{"compound": "F on O's site in amorphous In-Zn oxide (In:Zn = 1:5)", "system": "at an O site originally bonded to Zn at 1.96 Å, Zn at 1.99 Å, Zn at 2.01 Å, Zn at 2.09 Å, Fermi level at the conduction band minimum, against ½F2 and ½O2", "method": "HSE06", "remark": "a learned potential made the glass; not checked against measurements; one site in one model; includes a lasting rearrangement of the glass", "formation energy in charge state +1 [eV]": -1.79}
{"compound": "zinc-blende SiGe", "space_group": "F-43m", "system": "interstitial O next to interstitial O, an ordered alloy, charge 0, Cs symmetry", "method": "r²SCAN", "shortest O–Si bond length at the defect (64-site supercell, single k-point) [Å]": 1.615, "O–Si bond length (2nd shortest at the defect, 64-site supercell, single k-point) [Å]": 1.617, "total spin magnetic moment [Bohr magnetons]": 0}
{"compound": "rearranged form of bare C54-TiSi2(001), after adsorbing 5.1 N per nm²", "system": "reaction NH3(g) → N(surface) + 3/2 H2(g), periodic surface cell, 1.57 nm² in area", "method": "rev-vdW-DF2//r2SCAN+rVV10", "remark": "not checked against measurements; a rebuilt layer, which a real surface needn't reach", "average ΔE of reaction over the coverage range from zero to the present coverage [eV]": -0.70}
{"compound": "HfZrO4", "space_group": "Pc", "system": "La on Zr's site next to Y on Zr's site, polar orthorhombic phase, Hf and Zr in alternate (001) planes, charge -1, spin 1/2, about C1 symmetry, nucleus: O with 1 O at 2.12 Å, 2 Hf at 2.18 to 2.26 Å, 1 Zr at 2.21 Å and 1 Y at 2.38 Å, 2.12 Å from the atom with the most spin", "method": "DD-PBE0 on HSE06 geometries", "remark": "this charge is never the stable one", "isotropic hyperfine interaction with the oxygen-17 nucleus [MHz]": -67.7, "axial component of the ¹⁷O hyperfine tensor, (A∥ − A_iso)/2 [MHz]": -61.2, "¹⁷O quadrupolar coupling constant CQ [MHz]": -6.20, "N↑ − N↓ in the atom's Voronoi cell [electrons]": 0.376}
{"compound": "the second transition state in the aqueous cleavage of the Si-Ge bond of SiH(OH)2-GeH3 (a cluster model of SiGe) by NH2O⁻", "system": "3 further explicit waters, etchant at 1 mol/L, associative path; at this point: Si-Ge breaks", "method": "ωB97M-V/SMD//B3LYP-D4", "Si–Ge(leaving group) Wiberg bond index": 0.49, "IAO partial charge of the central Si [e]": 1.47, "leaving Ge atom charge (IAO) [e]": -0.21}
{"compound": "acetylacetone (enol) adsorbed on bare Nb(110)", "system": "coverage 0.81 per nm², intact", "method": "vdW-DF2", "remark": "the same calculation in r2SCAN+rVV10 missed its lab check; at best metastable, as a reacted form is lower in r2SCAN+rVV10", "adsorption energy (negative if bound) [eV]": -1.86}
{"compound": "bare (10-10) facet of hexagonal wurtzite ZnO", "system": "F atom (bonded to Mo, and to Zn of the surface; one of 3 alike) of intact adsorbed MoF6, coverage = 0.75/nm2", "method": "HSE06 ΔSCF on r2SCAN+rVV10 geometries", "remark": "not checked against measurements; at best metastable, as a reacted form is lower; a bond of the surface opens", "F 1s binding energy shift relative to F bonded to Mo in gas-phase MoF6 [eV]": -3.35}
{"compound": "clean GaN(10-10) surface", "system": "surface N atom (bonded to 3 Ga, and to C of the adsorbate; 0.1 Å above the adsorbate-free surface's top heavy atom) beside intact adsorbed hexafluoroacetylacetone (enol), coverage = 1.01/nm2", "method": "r2SCAN on r2SCAN+rVV10 geometries", "remark": "at best metastable, as a reacted form is lower", "initial-state Bader charge of N (no core hole) [e]": -1.39, "N Bader charge (core-hole state, incl. hole charge) [e]": -1.23}
{"compound": "amorphous In-Ga-Zn oxide (In:Ga:Zn = 2:3:1)", "system": "H atom (neighbours Ga at 1.64 Å (which has 3 O), In at 1.90 Å (4 O); nearest O at 2.61 and 2.64 Å) at interstitial H (charge -1; as H on metal; nearest metals Ga at 1.6 Å, In at 1.9 Å, Ga at 2.9 Å, In at 3.3 Å and Ga at 3.4 Å)", "method": "HSE06 on r2SCAN geometries", "remark": "such values missed their lab check, which had only other elements; a learned potential made the glass; usually not the lowest form at this charge; includes a lasting rearrangement of the glass", "²H NMR quadrupolar coupling parameter C_Q [MHz]": 0.084, "asymmetry parameter of the nuclear quadrupole interaction": 0.19}
{"compound": "aqueous HCl attack on the In-O bond joining In(OH)2(H2O) and OSn(OH)3 in a cluster model of an In/Ga/Zn/Sn oxide like IGZO or ITO", "system": "3 more waters included explicitly, 1 mol dm⁻³ etchant with its components already associated, metal first takes up the new ligand", "method": "PBE0-D3(BJ)/SMD//B3LYP-D4", "remark": "this method missed its lab check; the metal has fewer neighbors than in many solids, so may react far more easily than its film; the metal may hold too few waters; ωB97M-V's barriers on metals are below measured ones; forms with a further bridge, which can be much lower, were left out", "log10 of the reaction rate per bond in 1/s from the Eyring equation at 25 °C with the preassociated etchant complex at 1 M": 5.5}
{"compound": "gas-phase reaction AlCl3 + PH3 → Al(PH2)Cl2 + HCl", "method": "transition-state theory with Eckart tunneling on r2SCAN-D4//ωB97X-D3(BJ)", "remark": "the same calculation in ωB97M-V missed its lab check on rates", "decadic logarithm of the reaction rate constant in cm³ per molecule per second at 100 °C in the high-pressure limit": -23.6, "decadic logarithm of the reaction rate constant in cm³ per molecule per second at 200 °C in the high-pressure limit": -21.3, "decadic logarithm of the reaction rate constant in cm³ per molecule per second at 300 °C in the high-pressure limit": -19.8, "decadic logarithm of the reaction rate constant in cm³ per molecule per second at 400 °C in the high-pressure limit": -18.7}
{"compound": "oxygen vacancy in amorphous indium–tungsten–zinc oxide (In:W:Zn atomic ratio 3:1:2)", "system": "EF − E_CBM = 0, Δμ = 0 with respect to ½O2", "method": "HSE06 (relaxed in HSE06)", "remark": "a learned potential made the glass; not checked against measurements; single trapped electrons weren't searched, and may be lower in hybrids; some of its traps are shallow in r2SCAN, and may ionise in a larger cell; at some sites another trap is over 1 eV lower", "standard deviation of the formation energy over sites, charge state 0 [eV]": 0.46}
{"compound": "amorphous InGaO_x (In/Ga = 1/1)", "system": "O atom (bonded to 1 In and 3 Ga; 2.87 Å from the defect) at an O vacancy with one H 2.4 Å away (charge -1; as H on metal; the missing O was bonded to 1 In and 2 Ga; the metals nearest to the vacant site are Ga at 1.3 Å, In at 1.9 Å, Ga at 2.2 Å, Ga at 3.6 Å and In at 3.6 Å)", "method": "LAK on r2SCAN geometries", "remark": "such values missed their lab check; a learned potential made the glass; metals trap two of the electrons, and in HSE06 such forms are almost never as stable as charge +1", "nuclear quadrupole coupling constant C_Q of ¹⁷O [MHz]": 3.82}
{"compound": "reconstructed a-InGaZnO4 surface with OH, further modified with 3.4 HCl per nm²", "system": "recoil ejection of ZnCl from the surface, center-of-mass impulse on ZnCl along the outward normal, with its Zn atom 1.08 Å below the highest atom and 2 Zn-O bonds to the substrate, cell area 1.16 nm², T = 0 K", "method": "r2SCAN molecular dynamics", "remark": "not checked against measurements; may be off, as the trajectory didn't conserve energy well; a learned potential made the glass", "estimated kinetic energy of outward center-of-mass motion of escaped ZnCl(OH) for a recoil of 5.227 eV [eV]": 0.23}
{"compound": "V_Si near the interface of HfO2 over SiO2 on Si(110)", "system": "0.8 Å into the Si from interface 1, the upper (110) face of Si against SiO2, at a site bonded to 1 O + 3 Si", "method": "TASK", "remark": "one site in one model; includes a wider rearrangement of the stack; the carrier is trapped on other atoms nearby; the same calculation in HSE06 missed its lab check", "effective correlation energy U_eff at charge state 0 [eV]": 2.25, "effective correlation energy U_eff at charge state -1 [eV]": 0.56}
{"compound": "a parallel bilayer of H-WTe2 on ZrS2 sliding from AbC AbA to AbC BcB stacking", "system": "sites lettered from the bottom, anions in capitals, strained to a common lattice", "method": "rev-vdW-DF2", "remark": "not checked against measurements; rough, as the gap is nearly or fully closed", "change in electrostatic potential difference across the slab (vacuum above minus vacuum below) [mV]": -59.3, "switchable P_2D (half the absolute change in vertical dipole per area) [pC/m]": 0.263}